Simulation summary

P21/c monoclinic phase of ZrO2 with Nd dopants at 6.25% of cation sites and charge-neutralizing O vacancies at 1.56% of sites, clamped to the polar phase's (111) plane at 0% biaxial strain, in its own lowest orientation, one quasi-random Zr30Nd2O63 cell | LDA (remark: not checked against measurements) | energy above the polar Pca2_1 film 59.1 meV per formula unit
H_i in a-In-Sn-Zn-O (In:Sn:Zn = 4:1:1), 150-atom sample no. 3, Fermi level at the conduction band minimum, against ½H2 | HSE06 (remark: a learned potential made the glass; not checked against measurements; includes a lasting rearrangement of the glass) | lowest formation energy over all sites for a hydroxyl next to two trapped electrons at charge -1 0.46 eV
Al(N(CH3)2)2(dmap) adsorbed on Al/Cu-terminated η2-CuAl(001) (axes b < c < a), dmap: 1-dimethylamino-2-propoxide | detailed balance with unit sticking on rev-vdW-DF2 (remark: this method missed its lab check on binding energies) | log10(k_d/s⁻¹) for desorption at 200 °C -12.4 | log10(k_d/s⁻¹) for desorption at 300 °C -6.4 | log10(k_d/s⁻¹) for desorption at 400 °C -2.2
pristine Cu(110), ordered monolayer of the carboxylic acid C5H10O2 (R-COOH → RCOO* + ½ H2, R = butyl), 5.58 molecules per nm², 1 per cell | rev-vdW-DF2 | tail gauche bond count 0 per cell | mean number of adsorbate–substrate bonds 2 per molecule | bond length ⟨r(O_mol–Cu_surf)⟩ 1.93 Å
non-crystalline In–Ga–Zn oxide with [In]:[Ga]:[Zn] = 3:1:1, O atom (neighbours Ga at 1.89 Å (which has 4 O), Ga at 1.89 Å (4 O), In at 2.21 Å (5 O); 2.49 Å from the defect) at interstitial H (charge -1; as H on metal; nearest metals In at 1.7 Å, Ga at 2.4 Å, Ga at 2.9 Å, In at 2.9 Å and In at 3.2 Å) | LAK ΔSCF on r2SCAN geometries (remark: not checked against measurements; a learned potential made the glass; usually not the lowest form at this charge; without the cell's charged background, about 0.2 eV higher per unit of positive charge) | O 1s BE shift vs. mean O BE of the defect-free film 0.25 eV
alpha-cristobalite SiO2 (101) surface carrying 4.9 × 10¹⁴ single silanols/cm², gain peak (mostly the O-H stretch of OH bonded to Hf; the 2nd highest in wavenumber of 3 such) in the infrared difference spectrum (after less before, reacting groups only, field normal to the surface, 20 cm-1 line width) of the step O-Hf(C5H5)(OH)2* + H2O → O-Hf(OH)3* + CpH (earlier: HfCp(NMe2)3 binds at O-H and loses NMe2 as HNMe2, then H2O replaces the grafted group's NMe2 with OH, releasing HNMe2 (twice)), 1.6 nm² cell | r2SCAN+rVV10 (remark: such values missed their lab check in r2SCAN+rVV10; the product may have lower forms) | harm. freq. 3868 1/cm
rutile TiO2 (P42/mnm), Mg on Ti's site next to a vacancy of O, charge +1, spin 1/2, about C1 symmetry, nucleus: Ti with 6 O at 1.86 to 2.04 Å, 4.51 Å from the atom with the most spin | r2SCAN on HSE06 geometries (remark: this charge is never the stable one; in a test radical the isotropic part was over 25% off the all-electron value) | isotropic HFCC of titanium-47 -0.41 MHz | axial component of the ⁴⁷Ti hyperfine tensor, (A∥ − a_iso)/2 -0.12 MHz
diamond cubic Si (Fd-3m), platinum–sulfur complex (Pt_Si–S_Si), charge +1, spin 1/2, about C1 symmetry, nucleus: S with 3 Si at 2.33 Å and 1 Pt at 2.45 Å, part of the defect, 2.45 Å from the atom with the most spin | HSE06 | ³³S NQCC 15.7 MHz | EFG asymmetry (V_xx − V_yy)/V_zz 0.01 | ∫(ρ↑ − ρ↓) dV over the atom's Voronoi cell 0.022 electrons | l = 0 projected spin population in the atom's PAW sphere -0.001 electrons | p-projected spin magnetization within the atom's PAW sphere -0.005 electrons | d-projected spin magnetization within the atom's PAW sphere 0.005 electrons
single Ga interstitial in silicon-rich amorphous SiN:H with 13% H content, Fermi level at mid-gap | r2SCAN (remark: not checked against measurements; the glass is a bond-switching model) | energetically favored charge state 1 e
B3 AlAs, carbon–silicon complex (C_As–Si_Al), charge 0, C3v symmetry, local vibrational mode: the 3rd highest of 5 found about its light atoms, mostly of atoms other than the defect's Si and C, 2-fold degenerate, in a phonon gap | r2SCAN (remark: further local modes may be missing) | kinetic energy distribution (KED) fraction for the most strongly contributing of 3 Al atoms located 2.09 Å from the defect C 0.23 | proportion of the vibrational mode's kinetic energy carried by an Al neighbour 2.09 Å away from the C of the defect (2nd greatest share of 3 such neighbours) 0.23 | fractional contribution to the mode's kinetic energy from the 3rd largest contributor of 3 aluminum atoms 2.09 Å from the defect's carbon 0.23 | normalised kinetic energy distribution (KED) weight of the As atom contributing more to the mode out of 2 nearby 0.04 | modal KE fraction (nearby As, lower value of 2) 0.04 | fractional contribution of the defect's silicon atom to the kinetic energy of the mode 0.03
gas-phase ligand exchange Rh(hfac)(CO)2 + SiH(CH3)3 → RhH(CO)2 + Si(CH3)3(OC(CF3)(CHC(CF3)(O))), hfac: hexafluoroacetylacetonate | transition-state theory with Eckart tunneling on PW6B95-D3(BJ)//ωB97X-D3(BJ) (remark: not checked against measurements) | log₁₀[k_∞(100 °C)/(cm³ molec⁻¹ s⁻¹)] -28.4 | log₁₀[k_∞(200 °C)/(cm³ molec⁻¹ s⁻¹)] -25.7 | log₁₀[k_∞(300 °C)/(cm³ molec⁻¹ s⁻¹)] -23.9 | log₁₀[k_∞(400 °C)/(cm³ molec⁻¹ s⁻¹)] -22.6
molybdenum interstitial in amorphous Al3O3N, Fermi level at mid-gap | HSE06 on r2SCAN geometries (remark: not checked against measurements; a learned potential made the glass; a higher charge may be more stable) | energetically favored charge state 2 e
monoclinic ZrO2 (P21/c), Y on Zr's site next to Y on Zr's site, charge 0 | r2SCAN (remark: such values missed their lab check) | O 1s binding energy shift relative to defect-free bulk in the initial-state approximation (single atom 5.7 Å from the defect centre) 0.21 eV
Pt (Fm-3m), (223) surface, unreconstructed, vicinal to (111) | LDA on rescaled PBEsol geometries (remark: not checked against measurements) | surface energy γ 2.16 J/m² [measured: Pt (Fm-3m): mean surface energy 2.28 J/m² (polycrystal)]
the product complex of the gas-phase ligand exchange GaF3 + Ga(CH3)3 → Ga(CH3)F2 + Ga(CH3)2F, singlet | PW6B95-D3(BJ)//ωB97X-D3(BJ) (remark: not checked against measurements) | ΔH(298 K) relative to separated reactants -244.9 kJ/mol
zinc blende ZnO co-doped with 25% Li and 25% Ga on the cation sites, stress-free, one quasi-random Zn24Li12Ga12O48 cell | r2SCAN+rVV10 | V per cation 22.44 Å3
oxidation of the Ge–H bond in the SiGe cluster model Ge(SiH3)2(OH)–H by H2O2 in aqueous solution, 3 further explicit waters, etchant at 1 mol/L, multistep oxidation | ωB97M-V/C-PCM//B3LYP-D4 (remark: this method missed its lab check; probably too high, as this functional overestimates saddles with a long O-O bond) | relative Gibbs energy of TS2 at 25 °C (forming H–O, breaking Ge–H and O–O, separated reactants = 0) 155.0 kJ/mol
BH3 adsorbed on Mo(321) precovered with 6.3 I per nm², 1.11 nm² cell | rev-vdW-DF2 | smallest bond length between B of the adsorbate and Mo of the surface 2.33 Å | smallest bond length between H of the adsorbate and Mo of the surface 1.89 Å | maximum B-H bond length within the adsorbate 1.36 Å
single Rh interstitial in silicon-rich amorphous SiN:H with 13% H content, charge +3, Fermi level at mid-gap, mean over cells' lowest sites | r2SCAN+rVV10 on r2SCAN geometries (remark: not checked against measurements; the glass is a bond-switching model) | solution energy relative to bulk Rh 4.45 eV | solution energy relative to a free rhodium atom -1.34 eV
zircon-type ZrSiO4, zirconium vacancy, charge -1, spin 1/2, about C1 symmetry, nucleus: O with 1 Si at 1.70 Å and 1 Zr at 2.38 Å, with the most spin | HSE06 (remark: this charge is never the stable one; the state is in doubt) | isotropic part of the ¹⁷O hyperfine tensor -40.4 MHz | electron–nuclear dipolar coupling constant T for ¹⁷O (A∥ = A_iso + 2T) -131 MHz | quadrupolar coupling constant χ of oxygen-17 -14.8 MHz | EFG asymmetry (V_xx − V_yy)/V_zz 0.36 | ∫(ρ↑ − ρ↓) dV over the atom's Voronoi cell 0.888 electrons | l = 0 projected spin population in the atom's PAW sphere 0.011 electrons
CH3CH2I* → CH3CHI* + H* on acac-precovered Ir(111) (3.1 acac/nm²), 1.61 nm² cell, acac: acetylacetonate | r2SCAN+rVV10//rev-vdW-DF2 (remark: the same calculation in rev-vdW-DF2 missed its lab check on clean surfaces' barriers; the layer rearranges into a higher form than its reference, and a lower one may exist; the layer rearranges into a lower form than its reference; the layer has a lower arrangement that the search missed; the search may have missed a lower arrangement of the layer) | E_a,rev (from separately adsorbed products) 1.43 eV
pristine InAs(110), C atom (in C2H5; bonded to 3 H and C) of the adsorbed product of the step ZnEt2 → ZnEt* + Et*, coverage 0.64 per nm² | HSE06 ΔSCF on r2SCAN+rVV10 geometries (remark: its lab check passed, but had no case like this; the product may have lower forms) | C 1s binding energy (referenced to the vacuum level of the adsorbate-free surface, calibrated to one measured line) 289.04 eV
non-crystalline In–Ga–Zn oxide with [In]:[Ga]:[Zn] = 10:1:1, H atom (of a hydroxyl; nearest O at 0.970 and 2.13 Å; its O has In at 2.16 Å (which has 6 O), In at 2.22 Å (5 O), In at 2.46 Å (6 O)) at interstitial H (charge +1; as a hydroxyl; nearest metals In at 2.5 Å, In at 2.6 Å, In at 2.6 Å, In at 2.8 Å and In at 3.1 Å) | LAK on r2SCAN geometries (remark: such values missed their lab check, which had only other elements; a learned potential made the glass; includes a lasting rearrangement of the glass) | ²H quadrupolar coupling constant (C_Q) 0.284 MHz | electric-field-gradient (EFG) asymmetry η 0.04
Si DB backed by three O atoms near the Si0.5Ge0.5(001)/SiO2 interface, Si0.5Ge0.5 strained to Si, 3.6 Å into the amorphous SiO2 from interface 2, total charge 0, reaction: Si-H + NH3 → Si-NH2 + H2 | r2SCAN (remark: one path at one site in one model; the reactants have a lower arrangement; not checked against measurements) | activation energy of the forward reaction 1.39 eV
wurtzite AlN (P63mc), hafnium–sulfur complex (Hf_Al–S_N), in its lowest form at each charge | DD-r2SCAN (remark: the pair may not be bound; not checked against measurements) | V_rel (q = +2, E_F = VBM) 20.4 Å3 | defect relaxation volume in charge state +2 at E_F = E_CBM 34.5 Å3 | rate of change of the formation energy with equibiaxial tensile strain in (001), charge +2, Fermi level at the top of the valence band -348 meV/% | formation energy change per unit tensile strain under [100] uniaxial stress, q = +2, E_F at the valence band maximum -124 meV/%
tungsten-doped anatase TiO2 (I41/amd), 6.25% Ti-site substitution, 1.8×10²¹ cm⁻³, periodic array of neutral dopants, at the undoped r2SCAN lattice, no spin-orbit coupling | r2SCAN (remark: not checked against measurements) | majority-spin energy shift due to doping of the lowest-lying state of the split conduction band bottom -0.283 eV | spectral weight of the lowest majority-spin level of the split conduction band minimum 61 % | doping-induced shift of the second-lowest sublevel of the split conduction band edge (majority spin) 0.170 eV | spectral weight of the second-lowest CBM-derived level (majority spin) 36 %
amorphous ternary oxide containing indium and zinc in a mole ratio of 1 to 1, O atom (bonded to 4 Zn at 1.96 to 2.04 Å), defect-free, quenched sample 7 | r2SCAN (remark: such values missed their lab check; a learned potential made the glass) | ¹⁷O C_Q -2.06 MHz | electric-field-gradient (EFG) asymmetry η 0.87
magnesium atom replacing nickel at the Σ3 [1-10](111) symmetric tilt grain boundary in NiAl of CsCl type, one solute atom per 0.57 nm² | PBEsol (remark: not checked against measurements; the fracture surfaces are metastable) | free-surface minus interface segregation energy per solute atom (Rice-Wang, negative = embrittling), with the solute at its as-cleaved surface site -0.93 eV
hexagonal Ru (P63/mmc), cleavage along a (0001) plane doped with Pt at Ru sites, 3.95 Pt per nm² or 1 per 4 primitive cells of the plane, neutral cell, cut between atomic planes 2.13 Å apart, with Pt on the relaxed surface after cleaving | r2SCAN | partial charge on platinum from Bader analysis -0.57 e | closest Pt-Ru contact 2.687 Å | vertical position of Pt with respect to the outermost host atom (positive outward) 0.13 Å
a shorted capacitor of tetragonal (P4mm) BaTiO3 (001) between Al(001) electrodes, 16 cation planes thick, ending in TiO2 below and BaO above, fcc Al strained to fit the film, started as one domain, polarized toward the top interface, polarity named as it started, at the interface that the polarization points toward | r2SCAN+rVV10 (remark: not checked against measurements; the film split into two opposed domains, so its polarization and field are only means; an electrode reconstructed) | vertical distance between the outermost film cations and the electrode's surface plane 2.81 Å | intralayer buckling of the electrode's 1st layer 1.01 Å | electrode Bader charge (half nearest the interface) 3.24 e/nm² | average Bader charge of the film's outermost O atoms -1.58 e | maximum height of the film's O atoms above its outermost cation plane 0.53 Å
atomic Si adsorbed on Si-terminated IrSi(011) (axes b < a < c) precovered with 12.7 Si per nm², 1.57 nm² cell | r2SCAN+rVV10//rev-vdW-DF2 (remark: the same calculation in rev-vdW-DF2 missed its lab check on clean surfaces; the surface itself rearranges) | formation energy relative to SiH4(g) and H2(g) -0.37 eV | shift in adsorption energy vs. the clean surface (positive if weaker) 0.30 eV
clean GaN(10-10), ordered monolayer of the sulfonic acid C8H18O3S (R-SO3H → RSO3* + H*, R = octyl, H* on a surface anion), 2.43 molecules per nm², 2 per cell | BEEF-vdW on rev-vdW-DF2 geometries (remark: this kind of calculation missed its lab check; such changes were mostly too negative) | coating-induced work function change Δφ from the vacuum level shift under flat-band conditions -0.03 eV